DFT results

SiC (space group F-43m), 30° Shockley partial, Burgers vector 1/6⟨112⟩, line along ⟨110⟩, glide plane (111), core structure: shuffle set, without the glide set's core column, dipole array with cores 14 Å apart / HSE06 on r2SCAN geometries (remark: this method missed its lab check; the cell has little or no gap, so it may not be converged; bands overlap or are partly filled) / highest filled level above the bulk valence band (over both cores, with a bulk gap of 2.23 eV): 1.45 eV / lowest empty level above the bulk valence band (over both cores, with a bulk gap of 2.23 eV): 1.76 eV
methyl-functionalized amorphous SiO2 (model of SiOCH) with 2.8 Si-CH3/nm² and 1.4 OH/nm², reaction O-H* + Ru(cymene)(chd) → O-Ru(cymene)(chd·H)* (Ru(cymene)(chd) = (1,3-cyclohexadiene)(p-cymene)ruthenium), 1.45 nm² supercell, gas pressure 10 Pa / transition-state theory on optB88-vdW//r2SCAN+rVV10 (remark: r2SCAN+rVV10 missed its lab check on sticking probabilities; a lower path may exist; one patch of a glass that a learned potential made; the slab may have a lower form) / Arrhenius activation energy of the reaction from the adsorbed state (250 °C): 0.93 eV / log10 of the rate constant of the reaction from the adsorbed state in s⁻¹ (250 °C): 3.0 / log10 of the reverse rate constant in s⁻¹ (250 °C): 7.1 / log10 of the forward rate per site in s⁻¹, ignoring the reverse reaction (250 °C): -1.3
Co(CO)2⁻ formation through loss of neutral SiCl3 in DEA to gaseous Co(SiCl3)(CO)2 / B2GP-PLYP-D3(BJ)//ωB97X-D3(BJ) (remark: not checked against measurements; a ground state's spin is unsure) / thermochemical threshold energy at 0 K: 1.79 eV
a-InGaZnO4 at a low density of 5.24 g/cm³, In atom (with a share of the trapped electrons; neighbours O at 2.06, 2.21, 2.23, 2.31 and 2.33 Å; nearest metal In at 2.74 Å; 2.71 Å from the defect) at interstitial H (charge -1; as a hydroxyl; nearest metals Zn at 2.6 Å, In at 2.7 Å, In at 2.7 Å, Ga at 3.0 Å and Ga at 3.3 Å) / LAK ΔSCF on r2SCAN geometries (remark: not checked against measurements; a learned potential made the glass; metals trap two of the electrons, and in HSE06 such forms are almost never as stable as charge +1; includes a lasting rearrangement of the glass; without the cell's charged background, about 0.2 eV higher per unit of positive charge) / core-level In 3d binding-energy shift (relative to its element's mean in the defect-free film): -0.45 eV
elementary step RuOF4* + Al* → RuOF3* + AlF* on Ru(0001) / r2SCAN+rVV10//rev-vdW-DF2 (remark: the same calculation in rev-vdW-DF2 missed its lab check; a lower minimum lies just before the saddle; further bonds break past the saddle; the top lies below the separated reactants or products) / activation barrier from the separately adsorbed reactants: -0.70 eV
solid Cu(C4H2Cl6N3)2 (C4H2Cl6N3 has SMILES N=C(N=C([NH-])C(Cl)(Cl)Cl)C(Cl)(Cl)Cl), 1 formula unit per primitive cell of the P-1 molecular crystal / r2SCAN+rVV10//rev-vdW-DF2 (remark: the same calculation in rev-vdW-DF2 missed its lab check on differences between like compounds) / static sublimation energy (no vibrations): 184.3 kJ/mol / sublimation enthalpy at 298 K: 180.0 kJ/mol
H-covered GaN(0001)-2×2 with N adatoms, reaction H* + H* → H2(g) (recombinative desorption) at an adatom and the nearest rest atom (N-H and Ga-H), 1.05 nm² cell / RPBE//r2SCAN+rVV10 (remark: r2SCAN+rVV10 missed its lab check on barriers) / activation barrier: 2.88 eV / reverse barrier (from the adsorbed products): 0.31 eV
fragmentation of surface-bound Al(CH3)2Cl into Al(CH3)Cl and CH3 adsorbates on Al-terminated θ-CuAl2(001) after preadsorption of 6.8 × 10¹⁴ CH3/cm², surface cell area 1.46 nm² / harmonic transition-state theory on RPBE//rev-vdW-DF2 (remark: the surface itself rearranges; the layer rearranges into a higher form than its reference, and a lower one may exist; may be too fast, as any rise to the separated fragments isn't counted) / log10 of the reaction probability per collision from the gas (300 °C, if the layer doesn't block it): -31.4